Computed values

vdW-DF2 gives the HfF$_{4}$ adsorption complex on clean W(110) (non-dissociative adsorption, θ = 0.88 nm⁻²) a shortest Hf(adsorbate)-W(surface) bond length of 2.87 Å.